First-principles data

Calculations on MgZrPd (space group P6̄2m, No. 189) with HSE06 (remark: without LO-TO splitting) yield a maximum zone-center phonon frequency (no LO-TO splitting) of 322 cm⁻¹.
Calculations on CaSn₂Te₃ (space group P3̄m1, No. 164) with PBEsol (remark: without LO-TO splitting) yield a maximum zone-center phonon frequency (no LO-TO splitting) of 185 cm⁻¹.